First-principles data

HSE06 hybrid DFT predicts that C<sub>8</sub>H<sub>6</sub>Cl<sub>2</sub>HgN<sub>4</sub> [#13] has a theoretical monolayer band gap of 3.56 eV.
HSE06 hybrid DFT predicts that NaC<sub>3</sub>H<sub>2</sub>O<sub>3</sub>N<sub>3</sub>·H<sub>2</sub>O [#2] has a theoretical monolayer band gap of 6.17 eV.